Q: What does HSE06 multiphonon capture (equal parabolas, linear coupling) plus radiative capture give for As in Al4Ga32N36?
A: The decimal logarithm of the coefficient of hole capture is -6.80 cm³/s.

Q: What does HSE06 multiphonon capture (equal parabolas, linear coupling) plus radiative capture give for P incorporated into Al₆Ga₃₀N₃₆?
A: The decimal logarithm of the coefficient of hole capture is -5.77 cm³/s.